First-principles data

Hf1 N3 Sm2 in P-3m1, (10-12) slab by RPBE (remark: on (10−12), N next to Hf, H to Hf and N) => dissociative adsorption barrier of gas-phase NH3 (RPBE) 0.08 eV, RPBE activation energy for NH3* dissociation 0.51 eV, NH3 dissociation TS energy (RPBE) 0.08 eV